MnPtZn₂ [#59] was studied in r2SCAN, with independent particles, where its film extinction coefficient at 193 nm equals 1.93, its n (film, λ = 193 nm) equals 1.36 and its thickness giving an optical density (OD) of 3 at a wavelength of 193 nm equals 57 nm.
La2Sn2O7 [Fd-3m] (temperature: 300) was studied in Boltzmann equation in the hybrid HSE06, where its direction-averaged lattice thermal conductivity κ_lat at room temperature from the HSE06 phonon BTE equals 6.53 W m⁻¹ K⁻¹, its phonon thermal conductivity κ_ph in the direction where it is lowest, from the Boltzmann equation with HSE06 at room temperature equals 6.53 W m⁻¹ K⁻¹, its ratio of maximum to minimum directional lattice thermal conductivity at room temperature from the Boltzmann transport equation with HSE06 equals 1.00, its mean relative phonon linewidth at room temperature (BTE, HSE06) equals 2.34 % and its coherence (tunnelling) conductivity normalised to total κ_L at room temperature (HSE06 + BTE) equals 6.87 %.
DyTaO₄ [#15] was studied in Boltzmann equation in the hybrid HSE06, where its coherence (tunnelling) conductivity normalised to total κ_L at room temperature (HSE06 + BTE) equals 6.65 %, its ratio of maximum to minimum directional lattice thermal conductivity at room temperature from the Boltzmann transport equation with HSE06 equals 1.60, its phonon thermal conductivity κ_ph at room temperature in the direction of poorest heat conduction, calculated with HSE06 equals 4.24 W m⁻¹ K⁻¹, its mean relative phonon linewidth at room temperature (BTE, HSE06) equals 2.20 % and its direction-averaged lattice thermal conductivity κ_lat at room temperature from the HSE06 phonon BTE equals 5.66 W m⁻¹ K⁻¹.
Li3Pb [Fm-3m] was studied in r2SCAN, where its crystallographic density D_x equals 5.10 g cm⁻³, its E_hull (compound itself excluded from the hull) equals 1 meV per atom, its crystal binding energy relative to isolated atoms equals 2.28 eV/atom and its DOS(E_F) equals 0.31 per eV per atom. In the lab, Li3Pb (Fm-3m) shows a density of 5.06 g/cm³ (β-Li3Bi type, X-ray density, X-ray diffraction).
Pb₇TeBr₁₂ [#148] was studied in HSE06, where its theoretical band-gap energy equals 2.99 eV.
InAl₂P₃ [#36] (temperature: 300) was studied in r2SCAN, where its lattice thermal conductivity along the most conductive direction at room temperature (BTE, r2SCAN) equals 28.72 W m⁻¹ K⁻¹, its direction-averaged phonon thermal conductivity of the isotopically pure crystal at room temperature from the Boltzmann transport equation with r2SCAN equals 27.38 W m⁻¹ K⁻¹, its four-phonon contribution to the total scattering rate of heat-carrying phonons at room temperature (BTE, r2SCAN) equals 6.0 %, its thermal-conductivity-weighted median phonon mean free path at room temperature from r2SCAN BTE calculations equals 680.9 nm, its r2SCAN-BTE κ_l ∥ a at room temperature equals 26.21 W m⁻¹ K⁻¹ and its phonon thermal conductivity along b at room temperature from r²SCAN Boltzmann transport calculations equals 27.05 W m⁻¹ K⁻¹.
La₄SnBi₂ [#122] was studied in r2SCAN+rVV10, where its E_form equals -1.07 eV/atom.
Within r2SCAN, YFe5B2 [P4/mmm] is found to have a bulk modulus K of 132 GPa.
Ho₅S₇ [#12] was studied in PBEsol, where its average volume per atom equals 21.6 Å^3/atom.
monoclinic BaIrO₃ [#12] was studied in r2SCAN, where its 1/α at 30.4 nm (TDDFT) equals 16.2 nm, its 1/α at 58.4 nm (TDDFT) equals 4.8 nm, its TDDFT reflectance at 30.4 nm equals 1.87 % and its TDDFT reflectance at 58.4 nm equals 16.4 %.
Zr₃Te₂ [#139] was studied in r2SCAN, where its spectral bandwidth of optical hyperbolicity equals 0.00 eV, its C* equals 5, its color coordinate L* equals 70, its a* equals -2, its b* equals -4 and its smallest eigenvalue of the plasma frequency tensor equals 1.35 eV.
Within an optimally tuned hybrid (PBE-based), defect chalcopyrite CdGa₂Te₄ is found to have a short-range HFX fraction α_SR (tuned) of 29.6 % and a WF spread Ω for the orbital used to tune the hybrid of 3.69 Å².
GaSiO₃ [#1] was studied in HSE06, where its average volume per atom equals 13.6 Å^3/atom.
Within r2SCAN, for the best-conducting or the mean polarisation, La₃Zn₃Ga₂ [#63] (remark: above a zero of ε1 at 0.31 eV that is too damped to count) is found to have an energy of the lowest-lying plasmon mode for the most conducting or the mean polarization of 12.52 eV.
Within r2SCAN, HgIn2S4 [Fd-3m] is found to have a bulk modulus K of 72 GPa.
Ca₅Ga₆O₁₄ [#36] was studied in an optimally tuned hybrid (PBE-based, with a spin-orbit correction), where its theoretical band gap indirectness (E_dir − E_g) from the optimally tuned hybrid equals 0.00 eV.
Sr₃Al₃N₅ [#2] (temperature: 300) was studied in Boltzmann equation in PBEsol, where its directionally averaged lattice thermal conductivity κ_l at room temperature from the phonon BTE with PBEsol force constants equals 4.71 W m⁻¹ K⁻¹, its lowest directional κ_L at room temperature from the PBEsol phonon Boltzmann transport equation equals 4.15 W m⁻¹ K⁻¹, its max/min anisotropy ratio of κ_lat at room temperature from Boltzmann transport calculations using the PBEsol functional equals 1.36, its average fractional linewidth Γ/ω at room temperature from the phonon BTE with PBEsol force constants equals 1.50 % and its relative contribution of phonon coherences to the lattice thermal conductivity at room temperature (BTE, PBEsol) equals 8.00 %.
YCu₆O₈I [#225] was studied in r2SCAN, with independent particles, where its film extinction coefficient at 193 nm equals 1.15 and its n (film, λ = 193 nm) equals 2.23.
Cs₃BP₂ [#15] was studied in HSE06, where its theoretical band-gap energy equals 2.41 eV.
Within r2SCAN, a (112̄0)-oriented Ag₆VF₁₂ surface [#148] is found to have a γ_surf of 0.28 J m-2.
Within r2SCAN, from the optical spectrum, Sr2PtZn3 [Fmmm] is found to have a plasma frequency of the Drude term of 4.72 eV.
Within Boltzmann equation in the hybrid HSE06, TmCuO2 [R-3m] is found to have a coherence (tunnelling) conductivity normalised to total κ_L at room temperature (HSE06 + BTE) of 0.00 %, a ratio of maximum to minimum directional lattice thermal conductivity at room temperature from the Boltzmann transport equation with HSE06 of 1.51, a phonon thermal conductivity κ_ph in the direction where it is lowest, from the Boltzmann equation with HSE06 at room temperature of 22.54 W m⁻¹ K⁻¹, a mean relative phonon linewidth at room temperature (BTE, HSE06) of 1.30 %, a direction-averaged lattice thermal conductivity κ_lat at room temperature from the HSE06 phonon BTE of 26.34 W m⁻¹ K⁻¹ and an orientation-averaged phonon thermal conductivity at room temperature for a crystallite size of 20 nm, calculated with the HSE06 hybrid functional of 5.13 W m⁻¹ K⁻¹.
LaMoO₄ [#15] was studied in r2SCAN+U, with HSE06's ε∞, where its total (electronic + ionic) dielectric constant equals 23.6.
Within r2SCAN, Sc₃OsC₄ [#71] is found to have a crystallographic density D_x of 6.72 g cm⁻³, an E_hull (compound itself excluded from the hull) of 2 meV per atom, a crystal binding energy relative to isolated atoms of 6.88 eV/atom and a DOS(E_F) of 0.28 per eV per atom.
Within r2SCAN, a (110)-oriented Gd₃Ni₆Al₂ surface [#229] is found to have a γ_surf of 1.43 J m-2.
The (001) surface of PdS2Cl6 [P-1] was studied in r2SCAN+rVV10, where its γ_surf equals 0.13 J m-2.
Within strained cells' stresses (r2SCAN), Na₂AuSb [#63] is found to have a longitudinal modulus M passed to AMSET of 48 GPa.
Pd₆AlSe₂ [#119] was studied in r2SCAN, where its crystallographic density D_x equals 8.75 g cm⁻³, its E_hull (compound itself excluded from the hull) equals 44 meV per atom, its crystal binding energy relative to isolated atoms equals 4.12 eV/atom and its DOS(E_F) equals 0.43 per eV per atom.
The (211) surface of Zr2Ga [I4/mcm] was studied in r2SCAN, where its E_vac − E_F equals 4.05 eV.
Fe₃Pb [#59] was studied in r2SCAN, where its spectral bandwidth of optical hyperbolicity equals 0.00 eV, its C* equals 2, its color coordinate L* equals 80, its a* equals -1, its b* equals 2 and its smallest eigenvalue of the plasma frequency tensor equals 4.25 eV.
Within HSE06, chalcopyrite MgSnAs₂ is found to have a largest principal value of the lattice thermal conductivity tensor at room temperature (HSE06, phonon BTE) of 14.54 W m⁻¹ K⁻¹.
Within a photodiode's simulation (drift-diffusion, with HSE06's gap and carriers and r2SCAN+rVV10's spectrum), RbAuS [#63] is found to have a bandwidth-efficiency product (BEP) of 0.00 GHz and a quantum efficiency at a wavelength of 980 nm of 0.00 %.